Crystal & Case & Functional & Remark & Mean energy of the lowest majority-spin Hf d level in the conduction band (above the valence band edge) [eV] & Bottom of the lowest majority-spin Hf d level in the conduction band (above the valence band edge) [eV] & Top of the lowest majority-spin Hf d level in the conduction band (above the valence band edge) [eV] & Filling of the lowest majority-spin Hf d level in the conduction band [%] & Share on Hf of the lowest majority-spin Hf d level in the conduction band [%] \\
\hline
InP (F-43m) with Hf on 3.12% of the In sites (6.1×10²⁰ cm⁻³) & periodic array of neutral dopants, at the undoped r2SCAN+rVV10 lattice, no spin-orbit coupling & LAK on r2SCAN geometries & not checked against measurements; dopant states pin the Fermi level, so the carrier count is an estimate & 1.97 & 1.88 & 2.07 & 46 & 57 \\
GaAs (F-43m) with Hf on 3.12% of the Ga sites (6.9×10²⁰ cm⁻³) & periodic array of neutral dopants, at the undoped r2SCAN lattice, no spin-orbit coupling & LAK on r2SCAN geometries & not checked against measurements & 1.56 & 1.45 & 1.69 & 49 & 63 \\